DFT results

Y2Ni7 (space group R-3m); r2SCAN meta-GGA; mean atomic volume 14 Å3/atom
AuCuF5 (space group P-1); r2SCAN+U; modulus of rigidity 18 GPa; elastic modulus 48 GPa
NiP4 (space group P21/c); derived from the RPA on formation and cohesion (on r2SCAN's orbitals); compound formation energy per phosphorus atom in the random phase approximation -0.24 eV
CsSn2(AsO4)3 (space group R-3c); r2SCAN meta-GGA; calculated band gap Eg 3.1 eV